First-principles data

BaMgGe (space group P4/nmm)
functional: DFT (PBE)
density: 4.45 g/cm³
energy above competing phases: -107 meV/atom
cohesive energy: 2.92 eV/atom
states at Fermi level: 0.10 per eV per atom
expt.: density 4.56 g/cm³ (anti-PbFCl type, from cell volume, X-ray)

α-lead tin fluoride (space group P4/nmm)
functional: r2SCAN+rVV10
density: 7.12 g/cm³
energy above competing phases: -6 meV/atom
cohesive energy: 4.21 eV/atom
expt.: density 6.57 g/cm³ (tetragonal, X-ray density)